| Compound | Symmetry | Case | Method | Remark | Result |
|---|---|---|---|---|---|
| amorphous InGaZnO4 of low density (5.53 g/cm³) | - | O atom (bonded to 1 In and 2 Ga; 3.46 Å from the defect) at an O vacancy holding one H (charge +1; as H on metal; the missing O was bonded to 2 In and 1 Zn; nearest metals In at 2.1 Å, In at 2.1 Å, Zn at 2.7 Å, Zn at 3.6 Å and Zn at 3.6 Å) | r2SCAN | such values missed their lab check; a learned potential made the glass | ¹⁷O QCC (C_Q) 5.58 MHz; quadrupole asymmetry parameter η 0.08 |
| I transfer to the surface, SiI3OC(CH3)(CHC(CH3)(O))* → SiI2OC(CH3)(CHC(CH3)(O))* + I*, on Co/Si-terminated CoSi(100) | - | - | RPBE//rev-vdW-DF2 | - | TS energy vs. gas-phase reactant -0.20 eV |
| quartz (silicon(IV) oxide) | P3221 | iron substituting for silicon, charge +1, spin 3/2, about C2 symmetry, nucleus: O with 2 Si at 1.60 to 1.63 Å, 4.22 Å from the atom with the most spin, mean of 2 alike, the lower in isotropic coupling's size of 2 such | HSE06 | - | ¹⁷O HFC principal value Aii (lowest in magnitude) -0.06 MHz; ¹⁷O A-tensor eigenvalue of intermediate magnitude -0.25 MHz; ¹⁷O HFC principal value Aii (greatest in magnitude) -1.65 MHz; core-polarisation term of the isotropic ¹⁷O HFCC 0.22 MHz |
| the gas-phase dissociative electron attachment e⁻ + RhBr(CO) → Rh(CO) + Br⁻ | - | - | r²SCAN-D4//ωB97X-D3(BJ) | not checked against measurements | thermodynamic threshold (T = 0 K) -0.31 eV |